Simulation summary

r2SCAN+rVV10 predicts that RbNaCdCl4 [P21/m] has a formation energy of -1.82 eV/atom.

r2SCAN+U+rVV10 gives monoclinic CoTeO$_4$ [P2/m] a field gradient Vzz (Co) of 7.72 ×10²¹ V/m², a field gradient's asymmetry (Co) of 0.90, a quadrupole coupling size (Co) of 78.4 MHz, a highest NQR line (Co) of 15.3 MHz, a field gradient Vzz (Te) of -23.1 ×10²¹ V/m² and a field gradient's asymmetry (Te) of 0.57.

r2SCAN gives tetragonal SrMg$_2$H$_6$ [P4/mmm] a volume of 12.7 Å³/atom.

HSE06 predicts that rhombohedral Eu$_2$BN$_2$Br [R$\bar{3}$m] has a theoretical least direct gap of 1.79 eV.

r2SCAN gives orthorhombic NbSi [Pnma] an interband ε2 (3 eV) of 14 and an interband ε2 (5 eV) of 10.

r2SCAN gives La2Zn3InGa4 [P-4m2] an interband ε2 (0.5 eV) of 43, an interband ε2 (0.75 eV) of 41, an interband ε2 (1 eV) of 36, an interband ε2 (1.25 eV) of 32, an interband ε2 (1.5 eV) of 27 and an interband ε2 (2 eV) of 28.

r2SCAN predicts that cubic MnCo [Pm$\bar{3}$m] (remark: metallic, and in good metals electrons carry most of the heat) has a bulk over shear modulus of 1.73, a longitudinal sound speed of 6.65 km/s, a transverse sound speed of 3.80 km/s, a mean sound speed of 4.22 km/s, a Debye temperature of 558 K and a minimum lattice thermal conductivity of 1.6 W/(m K).

r2SCAN predicts that trigonal Ba$_2$NiSn$_6$ [P$\bar{3}$m1] has an electrons per atom (filled shells, Sn 5p) of 2.8 and a band centre from the Fermi level (filled shells, Sn 5p) of -2.63 eV.